| formula | space group | system | functional | remark | result |
|---|---|---|---|---|---|
| perovskite CaTiO₃ with 2 Ca replaced by Nd and 2 Ti by Al in a supercell of 8 formula units | - | quasi-random site occupation (one cell), zero-stress geometry | r2SCAN+rVV10 | not checked against measurements; the perovskite cell's tilts and polarity may come from its cation order | relative energy ΔE referenced to 0.75 perovskite CaTiO₃ and 0.25 perovskite NdAlO₃ 49.0 meV per formula unit |
| Cu | Fm-3m | cleavage through a sheet of P on Cu sites in the (100) plane, 3.92 P per nm² or 1 per 4 primitive cells of the plane, neutral cell, cut between atomic planes 1.79 Å apart, with P on the relaxed surface after cleaving | r²SCAN | - | q_Bader(P) -0.58 e; closest P-Cu contact 2.492 angstrom; signed perpendicular distance Δz of P above the outermost atom of the host -0.02 angstrom |
| bixbyite In₂O₃ | - | Tc dopant on an In site (Tc(In)), indium site having 6 oxygen neighbours, mean distance 2.18 Å, excess of spin-up over spin-down worth 2 μB at charge +2 and 3 μB at charge +1, charge +2 relaxed to a metastable form | DD-r2SCAN | - | mass-weighted displacement ΔQ between charge states +2 and +1 1.68 amu^½ Å; ΔR_max between charge states +2 and +1 0.14 angstrom |
| amorphous In-Ga-Zn oxide (In:Ga:Zn = 1:3:6) | - | Ga atom (bonded to 4 O; 3.02 Å from the defect) at an O vacancy holding one H (charge -1; as H on metal; the missing O was bonded to 1 Ga and 3 Zn; nearest metals Zn at 1.5 Å, Ga at 1.7 Å, Zn at 2.0 Å, Zn at 2.3 Å and Ga at 3.4 Å) | r²SCAN | such values missed their lab check; a learned potential made the glass; metals trap two of the electrons, and in HSE06 such forms are almost never as stable as charge +1 | ⁷¹Ga NMR quadrupolar coupling parameter C_Q 13.2 MHz; EFG asymmetry parameter η 0.79 |
| a-In–Ga–Zn–O with cation ratio In:Ga:Zn = 2:1:3 | - | O atom (bonded to 2 In and 1 Ga; 3.60 Å from the defect) at interstitial H (charge -1; as a hydroxyl; nearest metals Ga at 2.3 Å, Zn at 2.6 Å, Ga at 2.6 Å, In at 2.8 Å and In at 2.8 Å) | r²SCAN | such values missed their lab check; a learned potential made the glass; metals trap two of the electrons, and in HSE06 such forms are almost never as stable as charge +1; includes a lasting rearrangement of the glass | ¹⁷O NMR quadrupolar coupling parameter C_Q 4.20 MHz; EFG asymmetry parameter η 0.21 |
| alpha-quartz GeO2 | P3121 | Al on Ge's site next to Al on Ge's site, charge -1, spin 1/2, about C1 symmetry, nucleus: Ge with 4 O at 1.71 to 1.76 Å, 3.97 Å from the atom with the most spin | r2SCAN on HSE06 geometries | - | CQ(⁷³Ge) 23.8 MHz; atomic spin population (Voronoi partitioning) 0.000 electrons |
| a-In-Ga-O (cation ratio In:Ga = 3:1) | - | In atom (bonded to 6 O; 3.49 Å from the defect) at interstitial H (charge -1; as a hydroxyl; nearest metals In at 2.6 Å, In at 2.6 Å, In at 2.9 Å, In at 3.2 Å and In at 3.5 Å) | HSE06 on r2SCAN geometries | such values missed their lab check, which had only other elements; a learned potential made the glass; metals trap two of the electrons, and in HSE06 such forms are almost never as stable as charge +1 | indium-115 quadrupolar coupling C_Q 285 MHz |
| Si(100)-(2×1):H with H–Si–Si–H dimers | - | C atom (in C6H14O3V; bonded to H, O and 2 C; one of 2 alike) of the adsorbed product of the step Si-H* + VO(OiPr)3 → Si-VO(OiPr)2* + iPrOH, adsorbate coverage of 0.85 per nm² | r2SCAN ΔSCF on r2SCAN+rVV10 geometries | its lab check passed, but had no case like this; the product may have lower forms | C 1s BE (vs. E_vac of the adsorbate-free surface, one-point calibration to experiment) 291.24 eV |